First-principles data

| formula | case | theory | remark | result |
|---|---|---|---|---|
| pristine Mo(110) | Al atom (in C4H10Al; bonded to 2 C, and to 4 Mo of the surface) of reacted AlEt3 (split into C4H10Al (on Mo) and C2H5 (on Mo)), coverage 0.89 per nm² | r2SCAN ΔSCF on r2SCAN+rVV10 geometries | its lab check passed, but had no case like this; its calibration, in a metal, may not carry over; other products may be lower | Al 2p3/2 core-level binding energy relative to EF (calibrated against one experimental peak) 72.12 eV |
| OH-terminated α-Al₂O₃(0001) with 15.3 bridging OH nm⁻² | band of the bend of OH bonded to two Al (the 3rd highest in wavenumber of 4 such; 2 modes per cell) at the reacting site before the step O-H* + O-MoF5* → (O)2MoF4* + HF (earlier: MoF6 binds at O-H and loses F as HF), 1.4 nm² cell | r2SCAN+rVV10 | not checked against measurements; less sure, as it couples to atoms that were held | IR intensity per cell from the dynamic dipole normal to the surface 21 km/mol |